First-principles data

GGA-PBEsol run on ZrNb2MoSi4 (R-3m) finished: DOS near EF (about ±0.2 eV) = 0.751 states/eV per atom
GAM run on SnSi5 (R32) (remark: without LO-TO splitting) finished: ω_max(Γ) = 490 1/cm
HSE12s run on Nb3Mn5Co3Zn (P3m1) finished: net spin moment = 1.6 μ_B/atom
optB88-vdW run on Co3Pt3Cu (Cm) finished: calculated band gap = 0.0 eV